CsSn4Bi3 [P4/mmm] by PET-OMat-S (machine-learned potential) (remark: without LO-TO splitting) -> ω_max(Γ) 138 cm^-1
Mn4Pd8MgGaBi2 [C2/m] by GGA-PBEsol (remark: without LO-TO splitting) -> ω_max(Γ) 293 cm^-1
CTe2 [Pbcn], at a pressure of 0.5 GPa by HSE06+D3 (remark: without LO-TO splitting) -> ω_max(Γ) 1144 cm^-1
Na2AgCoCl6 [P-3m1] by GGA-PBEsol (remark: without LO-TO splitting) -> ω_max(Γ) 356 cm^-1
Rb2CdGeTe4 [I-42m] by MACE-MPA-0 (machine-learned potential) (remark: without LO-TO splitting) -> ω_max(Γ) 200 cm^-1
NbPt2Ni [I4/mmm] by GAM (remark: without LO-TO splitting) -> ω_max(Γ) 215 cm^-1
Ti3Mg [Pm-3m] by MACE-MPA-0 (machine-learned potential) (remark: without LO-TO splitting) -> ω_max(Γ) 269 cm^-1
Sr3Au2Zn2As4 [P-3m1] by PET-MAD-S 1.6 (machine-learned potential) (remark: without LO-TO splitting) -> ω_max(Γ) 200 cm^-1
VTaGe [I4/mmm] by PET-OMat-S (machine-learned potential) (remark: without LO-TO splitting) -> ω_max(Γ) 259 cm^-1
MgZr3O [Cmcm] by GGA-PBEsol (remark: without LO-TO splitting) -> ω_max(Γ) 495 cm^-1
La2BiAsO4Te2 [Amm2] by GGA-PBEsol (remark: without LO-TO splitting) -> ω_max(Γ) 533 cm^-1
Sr2ZrTaO6 [Fm-3m] by GGA-PBEsol (remark: without LO-TO splitting) -> ω_max(Γ) 822 cm^-1
Li3AgAl4O8 [R-3m] by GGA-PBEsol (remark: without LO-TO splitting) -> ω_max(Γ) 783 cm^-1
KCuH3 [P63/mmc] by GGA-PBEsol (remark: without LO-TO splitting) -> ω_max(Γ) 1379 cm^-1
Ta7Ir [Im-3m] by PET-OMat-S (machine-learned potential) (remark: without LO-TO splitting) -> ω_max(Γ) 182 cm^-1
LuNi6Se8 [Fm-3m] by GGA-PBEsol (remark: without LO-TO splitting) -> ω_max(Γ) 280 cm^-1